[PBEsol] L12 Cu3Ag [Pm-3m]: lowest zone-center optical phonon frequency (negative if imaginary) = 133.9 cm⁻¹